Within GGA-PBEsol, Sn-substituted Ru(0001) with 25% Sn in the first atomic layer (remark: the added element's arrangement is assumed) is found to have a d-band centre of top-layer Ru relative to the Fermi level of -1.47 eV.